compound  symmetry  case  method  electron effective mass m* [mₑ]
Sn3Ge3N8  R-3m  -  DFT (r2SCAN)  0.16
trigonal C5Si4Sn  No. 156  ε_[1-100] = +3%, uniaxial  DFT-PBEsol  0.42